| Crystal | Case | Method | Remark | a_iso(⁶⁷Zn) [MHz] | ⁶⁷Zn HFC tensor principal value of least magnitude [MHz] | Principal ⁶⁷Zn hyperfine coupling constant of intermediate magnitude [MHz] | ⁶⁷Zn hyperfine tensor eigenvalue of greatest magnitude [MHz] |
|---|---|---|---|---|---|---|---|
| a-InGaZnO4 (cooling rate 270 K/ps) | Zn atom (neighbours O at 1.88, 1.90 and 1.92 Å; nearest metal Ga at 2.80 Å; 2.3 Å from the defect) at an O vacancy (charge +1; the missing O was bonded to 1 In and 3 Zn; nearest metals In at 1.6 Å, Zn at 1.9 Å, Zn at 2.3 Å, Zn at 2.4 Å and Ga at 3.6 Å) | LAK on r²SCAN geometries | not checked against measurements; a learned potential made the glass; the isotropic part lacks core polarization; this form is never the stable one in HSE06 | -14.3 | -11.2 | -14.8 | -16.8 |
| gallium zinc oxide (amorphous, 1 Ga per 5 Zn) | Zn atom (neighbours O at 2.01, 2.07 and 2.11 Å; H at 1.70 Å; nearest metal Zn at 2.61 Å; 1.7 Å from the defect) at an O vacancy holding one H (charge 0; as H on metal; the missing O was bonded to 4 Zn; nearest metals Zn at 1.7 Å, Zn at 2.1 Å, Zn at 2.2 Å, Zn at 2.7 Å and Ga at 3.2 Å) | r²SCAN | not checked against measurements; a learned potential made the glass; it may ionize in a larger cell; the isotropic part lacks core polarization; this form is never the stable one in HSE06 | 105 | 99.0 | 101 | 116 |
| In-Ga-Zn oxide (amorphous, 1:3:6 metal atomic ratio) | Zn atom (neighbours O at 1.88, 1.94 and 2.04 Å; nearest metal Ga at 3.00 Å; 1.89 Å from the defect) with the most spin in its sphere at an O vacancy (charge +1; the missing O was bonded to 4 Zn; nearest metals Zn at 1.9 Å, Zn at 2.0 Å, Zn at 2.3 Å, Zn at 2.5 Å and Zn at 2.6 Å) | LAK on r²SCAN geometries | not checked against measurements; a learned potential made the glass; it may ionize in a larger cell; the isotropic part lacks core polarization; this form is never the stable one in HSE06 | 167 | 157 | 163 | 181 |